| Crystal | Symmetry | Case | Method | Remark | Result |
|---|---|---|---|---|---|
| CuNi2Sn | Amm2, #38 | - | SCAN | doubtful: it includes the strain energy of another functional's geometry | energy of formation -0.07 eV per atom |
| AuNV3 | P4/mmm, #123 | on the lattice of Mn3AuN | HSE06 | - | calculated band gap 0.00 eV |
| HfNbO4 | C2/m | - | r2SCAN | - | density 6.734 g/cm³; mean distance to the nearest neighbour 1.976 Å; lattice constant a 12.94 Å; lattice constant b 3.984 Å; lattice constant c 6.749 Å; β of the conventional cell 108.0 ° |
| BaCaScNbO6 | R3 | - | HSE06 | - | calculated band gap 4.81 eV |